Calculated properties

SiH2I adsorbed on Si-terminated CoSi2(111) precovered with 1.8 PF3 per nm², 1.12 nm² cell by RPBE//rev-vdW-DF2 (remark: the same calculation in rev-vdW-DF2 missed its lab check on clean surfaces) -> formation energy referenced to gas-phase SiH4, HI and H2 -0.99 eV, adsorption energy penalty vs. the clean surface (positive = weaker binding) 0.10 eV
CHOH on Ru(0001) with 5.9 preadsorbed Cl atoms per nm², lateral cell area: 1.02 nm² by RPBE//rev-vdW-DF2 (remark: the same calculation in rev-vdW-DF2 missed its lab check on clean surfaces; an adsorbed state may be short-lived) -> formation energy referenced to gas-phase CH4, H2O and H2 2.33 eV, adsorption energy penalty vs. the clean surface (positive = weaker binding) 0.35 eV
SiH3 on acac-precovered Mo(110) (2.3 acac/nm²), 1.75 nm² cell, acac: acetylacetonate by r2SCAN+rVV10//rev-vdW-DF2 (remark: the same calculation in rev-vdW-DF2 missed its lab check on clean surfaces; the layer has a lower arrangement that the search missed) -> formation energy with SiH4(g) and H2(g) as reference states -2.22 eV
H at an interstitial site near the interface between (1-100)-oriented 4H-SiC and its SiO2 overlayer, in a-SiO2, 5.6 Å from interface 2, nearest neighbours 1 O (q = +1) and 1 O (q = -1), EF at the top of the 4H-SiC valence band, vs. H2 molecules by DFT-r2SCAN (remark: one site in one model; includes a wider rearrangement of the stack; its rebonding leaves an atom further out short of a bond; involves a charge that breaks a bond of the interface's own; the H stays a proton, with its electrons on the stack's own atoms; not converged with the cell's size; its depth differs with its charge; not checked against measurements) -> ΔHf (q = -1) 1.32 eV